DFT results

MoO<sub>2</sub>Cl<sub>2</sub>* + Zn* → MoO<sub>2</sub>Cl* + ZnCl* on Mo(110) predosed to 14.3 Zn per nm², simulation cell of 1.12 nm² in the surface plane | harmonic transition-state theory on optB88-vdW//rev-vdW-DF2 (remark: the same calculation in rev-vdW-DF2 missed its lab check on clean surfaces' barriers; the barrier may be too low, as DFT didn't follow the whole path; DFT didn't follow the whole path; may be too fast, as any rise to the separated fragments isn't counted) | log10 of the forward rate constant in s⁻¹ at 200 °C, per site at unit coverages: 11.4 | log10 of the forward rate constant in s⁻¹ at 300 °C, per site at unit coverages: 11.5 | log10 of the forward rate constant in s⁻¹ at 400 °C, per site at unit coverages: 11.6
the reaction cyclo[C(CHC)CHCCHCHCH]* → cyclo[C(CHC)CCCHCHCH]* + H* on Ru(10-11) | harmonic transition-state theory on rev-vdW-DF2 (remark: this method missed its lab check on barriers) | log₁₀ of the forward rate constant k<sub>f</sub> (s⁻¹) at 200 °C: 7.6 | log₁₀ of the forward rate constant k<sub>f</sub> (s⁻¹) at 300 °C: 8.6 | log₁₀ of the forward rate constant k<sub>f</sub> (s⁻¹) at 400 °C: 9.3 | log10 of the site-normalized backward rate constant in s⁻¹ at unit coverages, 300 °C: 5.9
SiHCl<sub>2</sub>(a) → SiHCl(a) + Cl(a) on the Rh(211) facet | harmonic transition-state theory on r2SCAN+rVV10//rev-vdW-DF2 (remark: the same calculation in rev-vdW-DF2 missed its lab check on barriers; the slab's lower magnetic state isn't used) | log₁₀ of the forward rate constant k<sub>f</sub> (s⁻¹) at 200 °C: 12.2 | log₁₀ of the forward rate constant k<sub>f</sub> (s⁻¹) at 300 °C: 12.2 | log₁₀ of the forward rate constant k<sub>f</sub> (s⁻¹) at 400 °C: 12.2 | log10 of the site-normalized backward rate constant in s⁻¹ at unit coverages, 300 °C: 2.4